crystal & symmetry & system & method & remark & substitution energy [eV] \\
\hline
fluorite-type PtSn2 & Fm-3m, #225 & substitutional Ir impurity at the Pt site (Ir_Pt), 1 in 8 & HSE06 hybrid DFT & doubtful: it includes the strain energy of another functional's geometry & 0.24 \\
intermetallic Ba3Sn5 & Cmcm, #63 & substitutional Ca impurity at the Ba site (Ca_Ba) (10-fold site), 1 in 12 & DFT (PBEsol) & - & 0.61 \\
V9Te8 & P1 & Mo substituting for V (site 1 of 9), 1 in 18 & SevenNet-0 (machine-learned potential) & - & -0.01 \\
Hf3Ti7Ga3Sb3 (hafnium titanium gallium antimonide) & P-62m, #189 & substitutional As impurity at the Sb site (As_Sb), 1 in 6 & WC & doubtful: it includes the strain energy of another functional's geometry & -1.14 \\
chalcopyrite CdGeAs2 & - & substitutional Pb impurity at the Cd site (Pb_Cd), 1 in 8 & HSE06 hybrid DFT & doubtful: it includes the strain energy of another functional's geometry & 1.70 \\
Cd3HgSe4 (cadmium mercury selenide) & Pmn21, #31 & substitutional Tl impurity at the Hg site (Tl_Hg), 1 in 4 & DFT-LDA & doubtful: it includes the strain energy of another functional's geometry & 0.51 \\
Nb3Bi & Pm-3n & Pb substituting for Bi, 1 in 8 & optPBE-vdW & - & 0.27 \\
CaMgAsO4F & C2/c & Ge substituting for As, 1 in 4 & PET-OMat-S (machine-learned potential) & - & 0.99 \\
intermetallic La12InSn3 & P4/mmm, #123 & substitutional Ga impurity at the Sn site (Ga_Sn) (site 1 of 2), 1 in 6 & PET-MAD-S 1.6 (machine-learned potential) & - & 0.23 \\
Ga2AlNP2 & Cm, #8 & substitutional In impurity at the Ga site (In_Ga) (site 1 of 4), 1 in 12 & r²SCAN+SOC & - & 0.21 \\
intermetallic Sc3Au2Ga4 & C2/m, #12 & substitutional Ge impurity at the Ga site (Ge_Ga) (next to 1 Au and 2 Ga), 1 in 16 & HSE06 hybrid DFT & - & 0.23 \\
CoAlSi (cobalt aluminum silicide) & F-43m, #216 & substitutional Cu impurity at the Co site (Cu_Co), 1 in 8 & DFT-LDA & - & 0.68 \\